Simulation summary

Crystal  Symmetry  Functional  Mixing energy relative to SnSi2N4 and GeSi2N4 in the Pm structure [meV/atom]
SnGeSi4N8  Pm  PBEsol  12.59